Simulation summary

NiVSbO$_6$ (space group No. 163) | r²SCAN+U | EFG tensor eigenvalue V$_{zz}$ for Ni -0.26 ×10²¹ V/m² | EFG asymmetry (Ni) 0.04 | Ni NQCC (absolute value) 1.02 MHz | highest Ni NQR frequency 0.509 MHz | EFG tensor eigenvalue V$_{zz}$ for V 1.79 ×10²¹ V/m² | EFG asymmetry (V) 0.00
TiPt$_8$ (space group No. 139) | DFT-r2SCAN | EFG tensor eigenvalue V$_{zz}$ for Ti -0.47 ×10²¹ V/m² | EFG asymmetry (Ti) 0.00 | Ti NQCC (absolute value) 2.78 MHz | highest Ti NQR frequency 0.596 MHz